Computed values

r²SCAN run on AlGeSb [P-3m1], on the lattice of GaGeSb finished: nearest-neighbor distance averaged over all atoms = 2.574 Å, average of the 4 shortest interatomic distances from the Al site = 2.609 Å
HSE06 run on InSrGeH [P3m1, no. 156], using the SrInSnH cell parameters finished: nearest-neighbor distance averaged over all atoms = 2.355 Å, average of the 3 shortest interatomic distances from the Ge site = 2.789 Å
r²SCAN run on HgSrSi [P63/mmc, no. 194], [0001] axis strained by +2.4%, remaining dimensions unchanged finished: nearest-neighbor distance averaged over all atoms = 2.883 Å, shortest center-to-vertex distance in the Hg coordination polyhedron = 2.591 Å, distance from mercury to the furthest atom in its first coordination sphere = 2.591 Å
r²SCAN run on AgYSr2S4 [P2/m, no. 10], using the Sr2YAgSe4 cell parameters finished: nearest-neighbor distance averaged over all atoms = 2.924 Å, average of the 6 shortest interatomic distances from the S site = 3.016 Å
HSE06 run on TaCu3S3Te [R3m, no. 160], +1.12% shear, axes [0001] and [1-100] finished: nearest-neighbor distance averaged over all atoms = 2.358 Å, shortest center-to-vertex distance in the Cu coordination polyhedron = 2.347 Å, distance from copper to the furthest atom in its first coordination sphere = 2.872 Å
HSE06 run on lonsdaleite elemental silicon, (11-20) in-plane biaxial strain of +2%, no out-of-plane cell relaxation finished: nearest-neighbor distance averaged over all atoms = 2.374 Å, shortest center-to-vertex distance in the Si coordination polyhedron = 2.374 Å, distance from silicon to the furthest atom in its first coordination sphere = 2.410 Å
r²SCAN run on Ir2PdGa3 [P4/mmm], +1.5% shear strain between [100] and [001] finished: nearest-neighbor distance averaged over all atoms = 2.620 Å, shortest center-to-vertex distance in the Ga coordination polyhedron = 2.605 Å, distance from gallium to the furthest atom in its first coordination sphere = 3.248 Å
r²SCAN run on NiSrSeO6 [P312, no. 149], using the SrNiTeO6 cell parameters finished: nearest-neighbor distance averaged over all atoms = 1.915 Å, average of the 6 shortest interatomic distances from the Se site = 1.823 Å
r²SCAN run on CdZnPt2Sr [I-4m2, no. 119], using the SrPt2ZnIn cell parameters finished: nearest-neighbor distance averaged over all atoms = 2.772 Å, average of the 8 shortest interatomic distances from the Cd site = 2.855 Å
PBEsol run on AlIn3N2As2 [Cm, no. 8], using the Ga3AlN2As2 cell parameters finished: nearest-neighbor distance averaged over all atoms = 2.159 Å, average first-shell bond length around the In site = 2.263 Å
PBEsol run on NiAu2Sr2O2Se2 [I4/mmm, no. 139], using the Sr2Ag2NiO2Se2 cell parameters finished: nearest-neighbor distance averaged over all atoms = 2.477 Å, average of the 8 shortest interatomic distances from the Au site = 2.800 Å
r²SCAN run on TiSi3C4 [P3m1, no. 156], [0001] axis strained by +2.4%, remaining dimensions unchanged finished: nearest-neighbor distance averaged over all atoms = 1.921 Å, shortest center-to-vertex distance in the C coordination polyhedron = 1.905 Å, distance from carbon to the furthest atom in its first coordination sphere = 2.125 Å
HSE06 run on Cd2BaRb2O4 [C2/m, no. 12], using the Cs2BaCd2O4 cell parameters finished: nearest-neighbor distance averaged over all atoms = 2.368 Å, average of the 5 shortest interatomic distances from the Rb site = 3.061 Å
r²SCAN run on Ga2In3As4Sb [R3m, no. 160], (0001) in-plane biaxial strain of +2%, no out-of-plane cell relaxation finished: nearest-neighbor distance averaged over all atoms = 2.586 Å, shortest center-to-vertex distance in the As coordination polyhedron = 2.469 Å, distance from arsenic to the furthest atom in its first coordination sphere = 2.669 Å
r2SCAN+rVV10 run on GaIn2F5 [I4mm, no. 107], [110] axis strained by +2%, remaining dimensions unchanged finished: nearest-neighbor distance averaged over all atoms = 2.018 Å, shortest center-to-vertex distance in the Ga coordination polyhedron = 1.791 Å, distance from gallium to the furthest atom in its first coordination sphere = 1.873 Å
r²SCAN run on Hg3CdRh2 [Cmmm, no. 65], [010] axis strained by +3%, remaining dimensions unchanged finished: nearest-neighbor distance averaged over all atoms = 2.854 Å, shortest center-to-vertex distance in the Cd coordination polyhedron = 2.897 Å, distance from cadmium to the furthest atom in its first coordination sphere = 3.074 Å
PBEsol run on AlAu3In3As7 [R3m, no. 160], using the In3Ga3AlAs7 cell parameters finished: nearest-neighbor distance averaged over all atoms = 2.514 Å, average of the 4 shortest interatomic distances from the Au site = 2.488 Å
r²SCAN run on Cd5Rb [P6/mmm, no. 191], using the RbAu5 cell parameters finished: nearest-neighbor distance averaged over all atoms = 2.893 Å, average first-shell bond length around the Cd site = 2.839 Å
r²SCAN run on AgIrHfSc [F-43m, no. 216], using the ScHfIrRh cell parameters finished: nearest-neighbor distance averaged over all atoms = 2.804 Å, average of the 8 shortest interatomic distances from the Ag site = 2.804 Å
HSE06 run on Ba5Ta4O15 [P-3m1], +1.6% uniaxial strain along [1-100], other dimensions held finished: nearest-neighbor distance averaged over all atoms = 2.095 Å, shortest center-to-vertex distance in the Ta coordination polyhedron = 1.847 Å, distance from tantalum to the furthest atom in its first coordination sphere = 2.095 Å
r²SCAN run on Ti5W [R32, no. 155], using the WAl5 cell parameters finished: nearest-neighbor distance averaged over all atoms = 2.657 Å, average of the 12 shortest interatomic distances from the Ti site = 2.807 Å
r²SCAN run on rock-salt InAs [Fm-3m], +2% biaxial strain in the (001) plane, other dimensions held finished: nearest-neighbor distance averaged over all atoms = 2.842 Å, shortest center-to-vertex distance in the As coordination polyhedron = 2.842 Å, distance from arsenic to the furthest atom in its first coordination sphere = 2.898 Å
r²SCAN run on Al6PAs2Sb3 [P3m1, no. 156], (0001) in-plane biaxial strain of +1.5%, no out-of-plane cell relaxation finished: nearest-neighbor distance averaged over all atoms = 2.526 Å, shortest center-to-vertex distance in the As coordination polyhedron = 2.482 Å, distance from arsenic to the furthest atom in its first coordination sphere = 2.553 Å
PBEsol run on Cu2Te2Se [C2/m, no. 12], using the Ag2Te2Se cell parameters finished: nearest-neighbor distance averaged over all atoms = 2.707 Å, average of the 6 shortest interatomic distances from the Cu site = 2.756 Å